{"compound": "Y₂MnZn₄Ga₃", "space_group": "P4̄m2", "method": "DFT-r2SCAN", "S-wave velocity of the polycrystalline material [km/s]": 2.772, "Debye temperature (elastic) [K]": 349.6}
{"compound": "WSi", "space_group": "P2₁3", "method": "DFT (LDA)", "volume [A^3/atom]": 14.0}
{"compound": "ordered Ga₀.₅Al₀.₅As", "space_group": "P3m1", "method": "MACE-MPA-0 (machine-learned potential)", "heat of formation [eV per atom]": -0.42}
{"compound": "ordered Sr₀.₅Ca₀.₅O", "space_group": "R3̄m", "system": "under biaxial strain of -2% in the (0001) plane", "method": "DFT (LDA)", "calculated minimum vertical band gap [eV]": 3.462}